amorphous 2:1:3 indium-gallium-zinc oxide, Zn atom (neighbours O at 1.91, 1.93, 1.99 and 2.01 Å; nearest metal Zn at 2.95 Å; 3.49 Å from the defect) at an O vacancy (charge +2; the missing O was bonded to 2 In and 2 Zn; nearest metals Zn at 1.8 Å, In at 2.6 Å, Zn at 2.6 Å, In at 2.7 Å and In at 3.4 Å) by r2SCAN ΔSCF (remark: not checked against measurements; a learned potential made the glass; includes a lasting rearrangement of the glass; without the cell's charged background, about 0.2 eV higher per unit of positive charge) -> XPS chemical shift ΔE$_{b}$ of the Zn 2p level relative to its mean in the defect-free film -0.53 eV
amorphous In-Zn oxide (In:Zn = 1:1), In atom (bonded to 5 O; to 6 O without the defect; 3.83 Å from the defect) at an O vacancy with one H 2.3 Å away (charge -1; as H on metal; the missing O was bonded to 1 In and 3 Zn; the metals nearest to the vacant site are In at 1.5 Å, Zn at 1.7 Å, Zn at 1.9 Å, Zn at 2.4 Å and Zn at 3.4 Å) by r2SCAN meta-GGA (remark: such values missed their lab check, which had only other elements; a learned potential made the glass; it may ionize in a larger cell; metals trap two of the electrons, and in HSE06 such forms are almost never as stable as charge +1) -> C_Q (e²qQ/h) of ¹¹⁵In 167 MHz, quadrupolar asymmetry parameter η$_{Q}$ 0.83